Compound  System  Method  Remark  TS energy vs. gas-phase reactant [eV]
dissociation of adsorbed Al(CH₃CH(CH₂)CH₃)2Cl into adsorbed Al(CH₃CH(CH₂)CH₃)2 and Cl on Al-terminated Al₃Ta(110)  -  r2SCAN+rVV10//rev-vdW-DF2  the same calculation in rev-vdW-DF2 missed its lab check; the top lies below the separated reactants or products  -1.46
the reaction HCOOH* → HCO* + OH* on Mo(110) precovered with 1.7 PhEt per nm²  1.75 nm² cell, PhEt: ethylbenzene  rev-vdW-DF2  this method missed its lab check on clean surfaces' barriers; the search may have missed a lower arrangement of the layer; any barrier to entering the layer is left out  -1.32